Calculated properties

Task: estimate the r²SCAN+rVV10 result for the etch step (*Ge)2(*GeI)GeI + HCl(g) → (*Ge)2GeICl + *GeHI (HCl breaking the Ge-Ge dimer bond) on germanium (100) surface in the 2×1 reconstruction with one iodine atom at each end of every dimer (periodic slab with a lateral area of 1.28 nm²).
Answer: Ge-Cl distance at the transition state (a bond that the reaction forms) 3.14 Å, Ge-H distance at the transition state (a bond that the reaction forms) 1.84 Å, chlorine–hydrogen separation in the transition state for the bond that breaks 1.89 Å, TS bond distance of the Ge–Ge bond cleaved in the reaction 3.06 Å and lower bound on the imaginary frequency of the transition state 697 cm^-1